Formula; Theory; Remark; Calculated gap without tail states [eV]
a-Ge₁₄S₄₅.₉Sb₁₀Se₁₀.₁Si₂₀; HSE; a learned potential made the glass; 2.407
amorphous As49Ga9Se31.9Te10.1; HSE; a learned potential made the glass; 1.693
a-Se₂₆.₉Si₁₆Te₅₇.₁; HSE; a learned potential made the glass; 1.633
amorphous Ge32Si10Te36.5Se21.5; HSE; a learned potential made the glass; 1.584
a-As₃₇Ga₈Te₅₅; r2SCAN+D3; a learned potential made the glass; 1.053
a-As₇Ge₂₁Te₇₂; HSE; a learned potential made the glass; 1.317
a-Ge₂₂Si₁₁Te₆₇; HSE; a learned potential made the glass; 1.380